First-principles data

Au₂Pt₂Mo [P3̄m1], +1% axial strain in the [11̄00] direction
functional: EAM (force field)
softest optical mode frequency at q = 0 (negative if unstable): 28.35 cm^-1

Zn₂NaRbAs₂ [P3̄m1]
functional: GAM
softest optical mode frequency at q = 0 (negative if unstable): 42.91 cm^-1

InSc₃Sr₂O₈ [Cm], +2.25% (100) biaxial strain, out-of-plane dimension fixed
functional: SevenNet-0 (machine-learned potential)
softest optical mode frequency at q = 0 (negative if unstable): 67.60 cm^-1

Ag₄Tl₂KRbTe₄ [C2/m]
functional: r2SCAN
bulk modulus: 28 GPa

RbLi₂PSeS₃ [Cm]
functional: r2SCAN
highest Gamma-point phonon wavenumber of the calculated cell: 540.0 cm^-1
energy relative to the composition-weighted average of Li₂RbPS₄ and Li₂RbPSe₄ in their I4̄2m forms: 2.428 meV atom⁻¹

Zn₅Zr [Cmmm]
functional: PET-OMat-S (machine-learned potential)
Hill-averaged shear modulus G_H: 45.67 GPa
Hill-averaged Young's modulus: 115.9 GPa
Poisson's ratio ν_H in the Hill approximation: 0.270
longitudinal wave velocity of the polycrystalline aggregate: 4.501 km s⁻¹
polycrystalline transverse sound velocity: 2.529 km s⁻¹
Debye temperature derived from elastic moduli: 331.1 K

Cu₃Ge [Pm3̄m]
functional: PBEsol
λ: 0.318
electron mean free path λ (300 K): 12.90 nm

NbTlBa₂O₆ [I4/m]
functional: HLE17
remark: doubtful
orientationally averaged effective hole mass (harmonic average): 2.002 m_0